Computed values

Mo2Ag3Co3 in Amm2 by DFT-PBEsol -> ρ 10.27 g/cm^3, average distance from each atom to its closest neighbor 2.471 Å, lattice parameter a 4.314 Å, b-axis lattice constant 5.344 Å, unit-cell parameter c 9.712 Å, average nearest-neighbor distance at the 12-coordinate Ag site 2.743 Å
Ba6O8Sn in Fm-3m, +3% biaxial strain in the (001) plane by DFT-PBEsol -> volume 21.5 Å3/atom
C4Si in R3m by DFT (r2SCAN) -> directionally averaged hole effective mass (harmonic mean) 0.516 mₑ
Ag3Bi2Na3 in R-3m by AM05 -> volume 26.3 Å3/atom
Cr2Nb3 in P4/mmm, on the lattice of W3Cr2 by SCAN -> calculated band-gap energy 0.00 eV
CaCuFeGe2 in I-4m2 by optB88-vdW (remark: not the ground state) -> near-Fermi-level density of states (DOS, window half-width ≈ 0.2 eV) 0.711 states/eV per atom, DOS spin polarization near EF -27.92 %, largest atomic spin magnetic moment 1.866 μB
AlGaIn2Se4 in P1 by hybrid DFT (HSE06) -> optical absorption threshold at 10 per micron 1.582 eV, optical reflectance for 589 nm light 33.98 %, optical constant n at 589 nm 3.690, extinction coefficient at 589 nm 0.599, optical constant n at 193 nm 1.596, extinction coefficient at 193 nm 2.199
AlTa5W4 in P4/mmm by r²SCAN+D3(BJ)-ATM -> near-Fermi-level density of states (DOS, window half-width ≈ 0.2 eV) 0.483 states/eV per atom
BiSb3S3 in R-3m, +1% biaxial strain in the (0001) plane by r²SCAN+D3(BJ) -> volume 27.1 Å3/atom
Ti8InC4 in I4/m by DFT (LDA) -> near-Fermi-level density of states (DOS, window half-width ≈ 0.4 eV) 0.631 states/eV per atom
In4GeO4 in Cmc21 by SevenNet-l3i5 (machine-learned potential) (remark: without LO-TO splitting) -> maximum zone-center phonon frequency (no LO-TO splitting) 545 cm⁻¹
CaHfO6Pb2 in F-43m by DFT (LDA) (remark: doubtful: it includes the strain energy of another functional's geometry) -> formation energy per atom -2.31 eV atom⁻¹
GaPdY in P-62m, -2.4% biaxial strain in the (0001) plane by DFT (r2SCAN) (remark: doubtful) -> near-Fermi-level density of states (DOS, window half-width ≈ 0.2 eV) 0.657 states/eV per atom, energy relative to the unstrained structure 10.43 meV per atom
Cd6S3Te4Zn in R3m by hybrid DFT (HSE06) -> calculated smallest valence-to-conduction band gap at the same k-point 0.915 eV
Al2FeHg2Mn3 in Fmmm by optPBE-vdW -> formation energy per atom 0.17 eV atom⁻¹
Ni3Pb4Pt2 in P3m1, at 6 GPa by DFT-PBEsol -> near-Fermi-level density of states (DOS, window half-width ≈ 0.2 eV) 0.492 states/eV per atom